Calculated properties

Calculations on interstitial copper diffusion in polar orthorhombic HfO2 (Pca21, orthorhombic) (path: the lowest for long-range travel along one line, charge +2) with r²SCAN (remark: the supercell may bias an open shell's anisotropy; not checked against measurements) yield a rate of change of the diffusion barrier with equibiaxial tensile strain in the (001) plane of -36 meV/% and a strain derivative of the migration barrier for uniaxial stress along [100] (tensile strain positive) of -18 meV/%. With ωB97X-D3(BJ), we obtain for gaseous IrClBr2⁺ (quartet, cation of: dibromochloroiridium) (remark: a ground state's spin is unsure) a lowest Hirshfeld atomic spin density among the Br atoms of 0.46 and a highest bromine atomic spin population (Hirshfeld) of 0.47. With GGA-PBEsol, we obtain for Pca2₁ HfO2 with 18.8% Ti on the cation sites (no applied stress, random alloy modelled by one Hf26Ti6O64 SQS, single-domain, axis convention: 1 the longest axis, 3 parallel to P on the fluorite-referenced branch) (remark: not checked against measurements) a C44 of 81 GPa, a C55 of 69 GPa and a C66 of 120 GPa. Calculations on the gas-phase formation of Ti(SiH3)Cl3 and SiH3Cl from TiCl4 and Si2H6 by silylation with r2SCAN-D4//ωB97X-D3(BJ) (remark: not checked against measurements) yield an activation enthalpy at 298 K relative to the separated reactants on the singlet surface of 168.8 kJ mol⁻¹. With r²SCAN, we obtain for a defect pair of a nitrogen-on-oxygen substitution and a phosphorus-on-silicon substitution in α-quartz SiO2 (charge 0, C1 symmetry, local vibrational mode: the 3rd highest of 3, in a phonon gap) (remark: its lab check passed, but had no case like this) a ν_harm of 1007 cm-1. With r2SCAN with HSE06 band edges, we obtain for Nb on Ge's site in diamond-cubic Ge (Fd-3m) (remark: a further charge may be stable; this method missed its lab check) a highest stable charge state of 1 e. Calculations on the reaction acac* → CH3C(O)CHC(CH2)O* + H* on Si-terminated MnP-type RhSi(011) (axes b < a < c) (acac: acetylacetonate) with rev-vdW-DF2 (remark: this method missed its lab check) yield a transition-state energy relative to the adsorbed reactant of 0.57 eV. Calculations on a substitutional copper dopant in diamond cubic Si (Fd-3m, cubic) (charge 0, spin 1/2, about Cs symmetry, nucleus: Si with 1 Cu at 2.28 Å and 3 Si at 2.32 to 2.37 Å, 3.8 Å from the atom with the most spin) with DD-PBE0 on HSE06 geometries (remark: not the lowest state that a search found; not HSE06's ground state; may be spin-contaminated; sensitive to the k-mesh) yield a spin-up minus spin-down electron count in the atom's Voronoi cell of 0.061 electrons. With r²SCAN, we obtain for vacancy-assisted diffusion of substitutional gallium on magnesium sites in MgO (Fm-3m, cubic) (path: the lowest for long-range travel, charge -1) (remark: a rival form or path lies close; not checked against measurements) a volume of migration, defined as +∂E_m/∂p of 4.0 Å³, a strain derivative of the migration barrier for biaxial strain in the (001) plane (tensile positive), minimum over orientations of -122 meV/%, a highest slope of migration energy vs. tensile biaxial strain in the (001) plane among hop orientations of -24 meV/%, a lowest (signed) strain coefficient of the migration energy among orientations, under uniaxial tension along [110] of -148 meV/% and a largest (most positive) strain coefficient of the migration energy among orientations, under uniaxial tension along [110] of 32 meV/%. Calculations on Mo substituting for Al at the Σ5 (310)[001] symmetric tilt grain boundary in CsCl-type RhAl (one solute atom per 0.84 nm²) with r²SCAN (remark: not checked against measurements) yield an E_seg at the most stable segregation site, relative to a substitutional site in bulk RhAl (negative if bound) of -1.30 eV. With PBE0-D3(BJ) on r2SCAN+rVV10 geometries, we obtain for one Xe atom in amorphous SiO2 network averaging 1/6 OH group per Si atom (model stoichiometry Si36O75H6) (at the bottleneck of one cell, in a ring of 9 Si and 9 O atoms, centered 0.57 Å from the nearest atom of the unperturbed glass, shortest contact Xe–H 2.67 Å) (remark: not checked against measurements; the glass is a bond-switching model) an activation energy of permeability (peak of the lowest-barrier path across the glass, gas-phase reference) of 2.97 eV and a migration barrier from the lowest-energy site to the highest saddle point on the most favorable path through the glass of 3.29 eV. With r2SCAN+rVV10, we obtain for a single Ir adatom on bare CoSi2(111), ending in a Si-Co-Si trilayer a shortest adatom–Co bond length at the saddle point of the hop with the lowest activation energy of 2.32 Å, an elevation above the unadsorbed surface's outermost atom at the activated state of the easiest hop of 1.39 Å, a Bader charge at the transition state for the most favourable hop of -1.01 e and an unsigned Hirshfeld spin moment of the adatom in the transition state for the easiest hop of 0.65 μ_B. With ωB97M-V//ωB97X-D3(BJ), we obtain for the gas-phase dissociative ionization e⁻ + InMe(dmae) → InMe⁺ + dmae + 2 e⁻ (dmae: 2-dimethylaminoethoxo) (remark: not checked against measurements) a thermochemical threshold at 0 K of 9.79 eV. Calculations on the reaction Cu(iPr-amd)* → Cu(CH3CH(CH2)NC(CH3)NCH(CH3)CH3)* + H* on Al-terminated θ-CuAl2(001) precovered with 3.8 CH3 per nm² (1.83 nm² cell, iPr-amd: N,N'-diisopropylacetamidinate) with harmonic transition-state theory on optB88-vdW//rev-vdW-DF2 (remark: the same calculation in rev-vdW-DF2 missed its lab check on clean surfaces' barriers; the surface itself rearranges; the search may have missed a lower arrangement of the layer; may be too fast, as any rise to the separated fragments isn't counted) yield a common logarithm of the reaction probability per surface collision from the gas phase at 300 °C, layer blocking not included of 0.0. With r²SCAN, we obtain for cleavage on the (211) plane of BaF2 (Fm-3m, cubic) (CaF2-type, interlayer spacing of 1.26 Å at the cleavage plane, mixed Ba–F termination on both faces) a rigid decohesion energy at an opening of 0.15 Å of 0.038 J m-2, a rigid decohesion energy at an opening of 0.3 Å of 0.129 J m-2, a rigid decohesion energy at an opening of 0.45 Å of 0.250 J m-2, a rigid decohesion energy at an opening of 0.6 Å of 0.384 J m-2, a rigid decohesion energy at an opening of 0.67 Å of 0.449 J m-2 and a rigid decohesion energy at an opening of 0.8 Å of 0.568 J m-2. Calculations on an O vacancy plus added NH near the interface between amorphous HfO2 and the amorphous In2O3 beneath it (6.5 angstroms inside the In2O3 (amorphous) from interface 1) with HISS (remark: one site in one model; a metastable level in HSE06; the passivant doesn't stay bonded at the defect; the same calculation in HSE06 missed its lab check) yield a defect level (+1/0) above E_V of a-In2O3 of 1.88 eV.